Calculated properties

SevenNet-l3i5 (machine-learned potential) predicts that In2PAs (space group P-4m2) (at 4 GPa) has a lowest optical phonon at the zone centre (negative if imaginary) of 58.55 cm⁻¹.
rigid-ion Morse (force field) predicts that monoclinic BaAl2ZrO6 (space group P21/m, no. 11) has a lowest optical phonon at the zone centre (negative if imaginary) of -175.7 cm⁻¹.
PET-OMat-S (machine-learned potential) gives CuCd2ZnO4 (space group P3m1) a lowest optical phonon at the zone centre (negative if imaginary) of 33.86 cm⁻¹.
SevenNet-0+D3(BJ) (machine-learned potential) gives orthorhombic InAlAsSb (space group Pmm2, no. 25) ((100) in-plane biaxial strain of +0.75%) a lowest optical phonon at the zone centre (negative if imaginary) of 68.40 cm⁻¹.
PET-OMat-S (machine-learned potential) predicts that orthorhombic LiScSTe (space group Pmm2, no. 25) ((001)-plane biaxial strain: -3%, cell clamped out of plane) has a lowest optical phonon at the zone centre (negative if imaginary) of 86.70 cm⁻¹.
SevenNet-0 (machine-learned potential) predicts that monoclinic TaTiSiGe (space group Pm, no. 6) has a lowest optical phonon at the zone centre (negative if imaginary) of 74.01 cm⁻¹.
MACE-MPA-0 (machine-learned potential) predicts that rutile (TiO2) has a lowest optical phonon at the zone centre (negative if imaginary) of -111.8 cm⁻¹.
PBE+D3(BJ) predicts that tetragonal Au2BrCl (space group I41md, no. 109) has a lowest optical phonon at the zone centre (negative if imaginary) of 28.75 cm⁻¹, a mean electronic relative permittivity of 5.627 and a long-wavelength refractive index (mean over directions) of 2.372.
PET-OMAD-S (machine-learned potential) predicts that orthorhombic VWGeSi3 (space group Amm2, no. 38) has a lowest optical phonon at the zone centre (negative if imaginary) of 155.7 cm⁻¹.
GFN1-xTB (tight binding) predicts that trigonal Ga2Al4SbAs5 (space group P3m1, no. 156) has a lowest optical phonon at the zone centre (negative if imaginary) of -25.29 cm⁻¹.
DFT-PBEsol gives cubic Sn3N4 (space group I-43d, no. 220) a lowest optical phonon at the zone centre (negative if imaginary) of 67.18 cm⁻¹.
PBE+D3(BJ) gives trigonal HfZrS2Se2 (space group P-3m1, no. 164) (+1% axial strain in the [1-100] direction) a lowest optical phonon at the zone centre (negative if imaginary) of 28.32 cm⁻¹.
PET-OMat-S (machine-learned potential) gives A15 V3Si (space group Pm-3n) (at 8 GPa) a lowest optical phonon at the zone centre (negative if imaginary) of 179.8 cm⁻¹.
DFT-PBEsol predicts that InSrH3 (space group Pm-3m) has a lowest optical phonon at the zone centre (negative if imaginary) of -263.8 cm⁻¹.
MACE-MPA-0+D3(BJ) (machine-learned potential) gives orthorhombic BaPbZr2O6 (space group Amm2, no. 38) a lowest optical phonon at the zone centre (negative if imaginary) of -38.26 cm⁻¹.
WC predicts that a two-dimensional structure of CdI2 (in-plane strain: +1.5%, biaxial) has a lowest optical phonon at the zone centre (negative if imaginary) of 54.66 cm⁻¹.
DFT-PBE predicts that cubic Ca2PbZrO6 (space group Fm-3m, no. 225) has a lowest optical phonon at the zone centre (negative if imaginary) of -233.6 cm⁻¹.
PET-MAD-S 1.6 (machine-learned potential) gives PbPdCo2O4 (space group P2/m) a lowest optical phonon at the zone centre (negative if imaginary) of 22.61 cm⁻¹.
SevenNet-l3i5 (machine-learned potential) predicts that tetragonal HfSi4C5 (space group I-4, no. 82) has a lowest optical phonon at the zone centre (negative if imaginary) of 154.5 cm⁻¹.
DFT-PBE predicts that rhombohedral perovskite KNbO3 ((0001)-plane biaxial strain: +1.6%, cell clamped out of plane) has a lowest optical phonon at the zone centre (negative if imaginary) of 158.4 cm⁻¹.
DFT-PBEsol gives monoclinic SiGe5N8 (space group Pm, no. 6) (+1.5% [001] uniaxial strain, lateral dimensions fixed) a lowest optical phonon at the zone centre (negative if imaginary) of 110.6 cm⁻¹.
PET-OMat-S (machine-learned potential) predicts that orthorhombic Ni4GeSi3 (space group Cmc21, no. 36) (remark: doubtful: it relaxed to a cell whose proportions differ from the given one's by over 8%) has a lowest optical phonon at the zone centre (negative if imaginary) of 91.83 cm⁻¹.
GFN1-xTB (tight binding) predicts that Ga6PAs5 (space group P3m1) has a lowest optical phonon at the zone centre (negative if imaginary) of 33.26 cm⁻¹.
DFT-PBEsol gives hexagonal In2GaAlSe6 (space group P-6m2, no. 187) a lowest optical phonon at the zone centre (negative if imaginary) of -118.0 cm⁻¹.